Computed values

Compound	Symmetry	Case	Theory	Remark	Result
chalcopyrite AgAlSe2	I-42d	Li substituting for Al, 1 in 8	r²SCAN	-	total magnetization of the cell 1.924 μB; maximum site-projected spin moment 0.128 μB
L12 TiPt3	Pm-3m	Mo substituting for Pt, 1 in 24	AM05	doubtful: it includes the strain energy of another functional's geometry	ΔE_sub 0.8 eV
Ge4SSe2Te	-	Br substituting for Se (site 1 of 2) in a sheet, 1 in 8	GGA-PBEsol	-	calculated widest DOS gap near the Fermi level EF 0.297 eV; calculated E_LUMO − E_HOMO 0.000 eV
La3TiSb5	P63/mcm	As substituting for Sb (8-fold site), 1 in 20	r2SCAN+SOC	doubtful: it includes the strain energy of another functional's geometry	ΔE_sub -0.1 eV
GeSi4C4Sn	I-4	Pb substituting for Ge, 1 in 4	r²SCAN	-	lattice parameter a 7.469 Å; c-axis length 4.792 Å; average distance from the impurity site to the 4 nearest atoms 2.429 Å; atomic volume change ΔΩ/Ω0 1.858 %
SSb₂SeTe	P1, triclinic	neutral vacant Te site (site 1 of 3), pure-element reservoirs, 30-atom supercell	r²SCAN	doubtful: it includes the strain energy of another functional's geometry	E_f 0.8 eV
CsC2N5	C2/c	-	GGA-PBEsol	-	lowest zone-centre optic mode frequency (negative when imaginary) 29.32 cm⁻¹
C₄Ge₃Si	Cm, monoclinic	(010) surface, 6.5 Å thick film	GGA-PBEsol	-	surface energy σ 0.9 J m-2